Sc4IrCoNi2 [R-3m] | DFT-PBEsol | lowest optical phonon at the zone centre (negative if imaginary) 103.0 cm⁻¹